{"compound": "Ba3Bi2N7", "space_group": "I4/mmm", "method": "MACE-MPA-0 (machine-learned potential)", "B0 [GPa]": 70}
{"compound": "Cd3Mg3Se2Te4", "space_group": "Cm", "method": "MACE-MPA-0 (machine-learned potential)", "Hill shear modulus [GPa]": 12.63, "Hill-averaged Young's modulus [GPa]": 33.85, "Hill-averaged Poisson ratio": 0.340, "longitudinal sound velocity vl (polycrystalline) [km/s]": 3.415, "transverse sound velocity vt of the polycrystalline aggregate [km/s]": 1.680, "ΘD (elastic) [K]": 174.5}
{"compound": "NiSc3Zn2", "space_group": "P-3m1", "method": "r²SCAN", "density of states within about 0.2 eV of the Fermi energy [states/eV per atom]": 0.646}
{"compound": "C3H3FN2O3", "space_group": "P21/m", "method": "r²SCAN+D3(BJ)", "crystallographic density Dx [g/cm³]": 1.764, "mean nearest-neighbour distance [Å]": 1.226, "lattice constant a [Å]": 6.412, "lattice constant b [Å]": 5.967, "c [Å]": 6.653, "β (conventional cell) [°]": 97.45}
{"compound": "Fe5Ta4Zr", "space_group": "P4/mmm", "system": "pressurized to 6 GPa", "method": "PBEsol", "average volume per atom [Å3/atom]": 13.8}
{"compound": "SZr3", "space_group": "P6322", "method": "PBEsol", "B0 [GPa]": 120}
{"compound": "ordered SnS0.5Se0.5", "system": "2D sheet", "method": "PBE0@PBE", "valence band maximum below the vacuum level [eV]": 4.69}
{"compound": "ordered Zr0.5Ti0.5Te2", "space_group": "P2/m", "method": "HSE06+D3(BJ)", "theoretical energy band gap [eV]": 0.00}